DFT (PBEsol) predicts that an Au_Si center in beta-Si3N4 (#176) (charge -3, Au relaxed off the site) has a d(Au–N) for the nearest N atom among the neighbours of Au and of its original site of 2.01 Å, a longitudinal spring constant between gold and its nearest nitrogen atom among the neighbors of its relaxed and initial positions of 14.8 eV/Å², a distance r(Au–N) to the 2nd nearest of the N atoms adjacent to Au or to its site before relaxation of 2.05 Å, an Au–N bond-stretching force constant k (2nd closest N among the neighbours of Au and of its original site) of 13.5 eV/Å², an interatomic distance from Au to its 3rd nearest N among the neighbours of Au and of its original site of 2.23 Å and a stretching constant k(Au–N) for the 3rd nearest N among atoms neighboring Au or its starting site of 5.4 eV/Å².